DFT results

| compound | space group | system | measured | theory | remark | ionization potential (IP) [eV] |
|---|---|---|---|---|---|---|
| LaBiOSe2 | No. 129 | (101) face, d_slab = 7.9 Å | - | PBE+D3(BJ) | - | 4.21 |
| calcium metavanadate | No. 12 | (110) face, d_slab = 10.4 Å | - | PBE | - | 7.28 |
| monoclinic hafnia | No. 14 | (001) face, d_slab = 7.9 Å | - | PBEsol | - | 7.22 |
| Ge4SSeTe2 | No. 6 | nanosheet, 2L | - | r2SCAN | doubtful | 4.66 |
| YSc3InN5 | No. 44 | (010) face, d_slab = 9.2 Å | - | optB88-vdW | - | 4.05 |
| InCu3O2 | No. 166 | (0001) face, d_slab = 9.8 Å | - | PBE | - | 4.48 |
| In2Ga2AlAs5 | No. 44 | (100) face, d_slab = 6.2 Å | - | PBEsol | - | 4.92 |
| molybdenum diselenide | - | nanosheet | - | HSEsol | - | 5.82 |
| zinc blende mercuric selenide | - | (110) face, d_slab = 8.7 Å | HgSe (F-43m): ionisation energy = 5.8 eV (photoelectric threshold) | HSE06 | - | 5.81 |
| SnGeSe3S | - | nanosheet | - | SCAN | - | 6.13 |
| lithium tetrafluoroaluminate | - | (110)-oriented slab, approximately 9 Å thick | - | PBEsol | - | 9.65 |
| ScGe2SbSe5 | No. 156 | nanosheet, number of layers: 1 | - | HSE06 | doubtful | 6.39 |
| GeSi2 | No. 156 | (11-20) face, film thickness: 5.8 Å, termination: H | - | PBE | - | 4.77 |
| LuScNi2Sb2 | No. 160 | (11-20) face, d_slab = 8.6 Å | - | PBE | - | 3.64 |
| wurtzite H4NF | - | (10-10) face, d_slab = 3.8 Å | - | PBEsol | - | 6.46 |
| Li2TaNbO6 | No. 148 | (11-20) face, d_slab = 10.4 Å | - | PBEsol | doubtful: the cells may differ in a second way, such as a distortion that only some of them made, so their differences needn't come from the stated change | 6.85 |